Within harmonic transition-state theory on rev-vdW-DF2, formation of cyclo[CH2CH2CH2CHCH]* and H* from cyclo[CH2CH2CH2CH2CH]* on the Ru(10-11) facet (remark: this method missed its lab check on barriers) is found to have a log10 of the rate constant of the forward reaction in s⁻¹ at 200 °C of 12.8, a log10 of the rate constant of the forward reaction in s⁻¹ at 300 °C of 12.9, a log10 of the rate constant of the forward reaction in s⁻¹ at 400 °C of 12.9 and a base-10 logarithm of the per-site reverse rate constant in s⁻¹ at 300 °C and unit coverages of 6.6.

the elementary step Rh(CH2CHCH2)2* + * → Rh(CH2CHCH2)* + CH2CHCH2* on Rh(211) was studied in harmonic transition-state theory on r²SCAN+rVV10//rev-vdW-DF2 (remark: the same calculation in rev-vdW-DF2 missed its lab check on barriers; the slab's lower magnetic state isn't used), where its log10 of the rate constant of the forward reaction in s⁻¹ at 200 °C equals 12.6, its log10 of the rate constant of the forward reaction in s⁻¹ at 300 °C equals 12.7, its log10 of the rate constant of the forward reaction in s⁻¹ at 400 °C equals 12.8 and its base-10 logarithm of the per-site reverse rate constant in s⁻¹ at 300 °C and unit coverages equals 7.0.

the reaction N2* → 2 N* on Sc/Si-terminated ScSi(010) (axes c < a < b) was studied in harmonic transition-state theory on rev-vdW-DF2 (remark: this method missed its lab check on barriers; an earlier saddle may be higher; no saddle was found on the path), where its log10 of the rate constant of the forward reaction in s⁻¹ at 200 °C equals 11.2, its log10 of the rate constant of the forward reaction in s⁻¹ at 300 °C equals 11.5, its log10 of the rate constant of the forward reaction in s⁻¹ at 400 °C equals 11.7 and its common logarithm of the reaction probability per molecule striking the surface from the gas at 300 °C equals 0.0.

the reaction Ti(CH3)2* → Ti(CH3)* + CH3* on Si-terminated TiSi(210) (axes b < c < a) was studied in harmonic transition-state theory on optB88-vdW//rev-vdW-DF2 (remark: the same calculation in rev-vdW-DF2 missed its lab check on barriers), where its log10 of the rate constant of the forward reaction in s⁻¹ at 200 °C equals 0.8, its log10 of the rate constant of the forward reaction in s⁻¹ at 300 °C equals 2.8, its log10 of the rate constant of the forward reaction in s⁻¹ at 400 °C equals 4.2 and its base-10 logarithm of the per-site reverse rate constant in s⁻¹ at 300 °C and unit coverages equals 11.0.